Simulation summary

crystal  symmetry  system  measured  functional  bulk modulus B [GPa]
tetragonal TaRuCoAl  P4mm  -  -  DFT-PBEsol  225
TiNiGe half-Heusler  -  -  -  DFT-PBEsol  163
2H-gallium antimonide  -  -  GaSb (F-43m): bulk modulus = 56 GPa (polycrystal, 298 K)  DFT (LDA)  55
rhombohedral TaCrC2  R-3m  -  -  DFT-PBEsol  293
rhombohedral Ga2Al2P3As  R3m  -  -  DFT-PBE  76
Ga2Al3P2As3  R3m  -  -  GFN1-xTB (tight binding)  65
cubic germanium monosulfide  Fm-3m  pressurized to 2 GPa  GeS (alpha-SnS type, Pnma) at ambient pressure: bulk modulus = 40.7 GPa  DFT-PBEsol  81
orthorhombic NbTi3O8  C222  -  -  MACE-MPA-0 (machine-learned potential)  137
rhombohedral SrLi2Ga  R-3m  -  -  PET-OMat-S (machine-learned potential)  20
tetragonal In2BSb3  I-4m2  -  -  PET-OMAD-S (machine-learned potential)  55
monoclinic AlW7  P2/m  -  -  PET-MAD-S 1.6 (machine-learned potential)  226
tetragonal niobium digermanide (NbGe2)  I4/mmm  -  -  PET-OMAD-S (machine-learned potential)  138